formula; system; method; remark; result
bare α-Al2O3(0001); "band of the Al-N stretch of N bonded to Al and two C (mixed with the motion of the slab's own bonds; one mode per cell) at the reacting site after the step SiMe3(NMe2) → SiMe3* + NMe2*, 1.4 nm² cell"; r²SCAN+rVV10; the product may have lower forms; "d_avg of the bonds involved in the stretching mode 1.817 Å; Cartesian force constant of the bonded pair projected onto the bond axis 16.1 eV/Å²; weight of the assigned motion in the band 38 %"
otherwise H-covered Ge(001)-2×1, with its top layer of Si; "band of the Si-H stretch of SiH2 bonded to two Ge (the lower in wavenumber of 2 such; one mode per cell) at the reacting site before the step Cl* + H* → HCl(g) (with both atoms from the first of two neighbouring top atoms that aren't dimerised (SiH-Cl and SiH-H); each site atom also has an outer H), lateral cell size 2.6 nm²"; rev-vdW-DF2; -; d_avg of the bonds involved in the stretching mode 1.505 Å